Computed values

Formula  Symmetry  Case  Functional  Remark  Result
Ga2Pt4Sr  P42/mnm, tetragonal  (001)-oriented surface, slab thickness = 8.0 Å  GGA-PBEsol  doubtful  density of states within about 0.2 eV of the Fermi level 0.399 states/eV per atom
CaYPt2  Fm-3m  (110) surface, 7.3 Å film  r2SCAN+SOC  -  density of states within about 0.2 eV of the Fermi level 0.499 states/eV per atom
GaAuNi2  Pmma, orthorhombic  (001)-oriented surface, slab thickness = 12.3 Å  HSE  -  density of states within about 0.2 eV of the Fermi level 0.359 states/eV per atom
AgRhTi4  P4/mmm, tetragonal  -  HSE  -  density of states within about 0.2 eV of the Fermi level 0.430 states/eV per atom
Nb2TaGe6  C222, orthorhombic  (001)-oriented surface, slab thickness = 6.7 Å  r²SCAN  -  density of states within about 0.2 eV of the Fermi level 0.871 states/eV per atom
GaIn2Te2Se  I4mm, tetragonal  (100)-oriented surface, slab thickness = 6.3 Å  HISS  -  density of states within about 0.2 eV of the Fermi level 0.199 states/eV per atom
TiPo  P63/mmc, hexagonal  -  DFT-LDA  -  density of states within about 0.2 eV of the Fermi level 0.920 states/eV per atom; mean Fermi velocity 1.899 10⁵ m/s
Cu3Ag4  C2/m, monoclinic  (001)-oriented surface, slab thickness = 22.6 Å  SCAN+rVV10  -  density of states within about 0.2 eV of the Fermi level 0.291 states/eV per atom
Bi2SnBa2  P4/mbm, tetragonal  (100)-oriented surface, slab thickness = 16.8 Å  r²SCAN  -  density of states within about 0.2 eV of the Fermi level 0.356 states/eV per atom
Cu3Al  P3m1  (11-20) surface, 6.6 Å film  HSE  -  density of states within about 0.2 eV of the Fermi level 0.175 states/eV per atom
Hf2S  P-3m1  (11-20) surface, 5.1 Å film  r2SCAN+SOC  -  density of states within about 0.2 eV of the Fermi level 0.919 states/eV per atom
Cu3AuPd2  P4/mmm, tetragonal  (110)-oriented surface, slab thickness = 8.6 Å  SOGGA  -  density of states within about 0.2 eV of the Fermi level 0.329 states/eV per atom
Sc5PtAu4  P4/mmm  (110) surface, 7.1 Å film  vdW-DF-cx  doubtful  density of states within about 0.2 eV of the Fermi level 0.941 states/eV per atom
LaCrAs2  R-3m  (11-20) surface, 4.0 Å film  GAM  -  density of states within about 0.2 eV of the Fermi level 0.636 states/eV per atom; spin polarisation near the Fermi level 97.05 %; largest spin moment on one atom 3.373 μB
Au3In5Sb  Imm2  -  GGA-PBEsol  -  density of states within about 0.2 eV of the Fermi level 0.318 states/eV per atom; shear modulus (Hill average) 20.18 GPa; Young's modulus (Hill average) 55.51 GPa; Poisson's ratio (Hill average) 0.375; longitudinal speed of sound in a polycrystal 3.177 km/s; transverse speed of sound in a polycrystal 1.419 km/s
NbPtGe  P-6m2  (11-20) surface, 6.5 Å film  GGA-PBEsol  -  density of states within about 0.2 eV of the Fermi level 0.878 states/eV per atom
CuTiZr2  -  (110) thin film, film thickness ~11 Å  HSE  -  density of states within about 0.2 eV of the Fermi level 0.867 states/eV per atom
Cu2NiCo2  I4mm, tetragonal  (110)-oriented surface, slab thickness = 6.9 Å  vdW-DF-cx  -  density of states within about 0.2 eV of the Fermi level 1.128 states/eV per atom; spin polarisation near the Fermi level -70.79 %; largest spin moment on one atom 1.780 μB
Ba4TeI4  C2/m, monoclinic  (010)-oriented surface, slab thickness = 7.3 Å  HSE  -  density of states within about 0.2 eV of the Fermi level 0.605 states/eV per atom
AlZnCuPd  F-43m, cubic  (110)-oriented surface, slab thickness = 6.3 Å  r2SCAN+SOC  doubtful: the k-mesh, or the interpolation on it, may be too coarse  density of states within about 0.2 eV of the Fermi level 0.338 states/eV per atom
B2 iron monosilicide  -  (110)-oriented surface, slab thickness = 9.7 Å  GGA-PBEsol  -  density of states within about 0.2 eV of the Fermi level 0.577 states/eV per atom
Ni3Ti-type Pd3Zr  -  (10-11)-oriented surface, slab thickness = 9.7 Å  r²SCAN  -  density of states within about 0.2 eV of the Fermi level 0.445 states/eV per atom
BaNi2Si  Pmmn  (100) surface, 4.0 Å film  GGA-PBEsol  doubtful  density of states within about 0.2 eV of the Fermi level 0.491 states/eV per atom
Ru3V  P63/mmc, hexagonal  (10-10)-oriented surface, slab thickness = 9.3 Å  HISS  -  density of states within about 0.2 eV of the Fermi level 0.671 states/eV per atom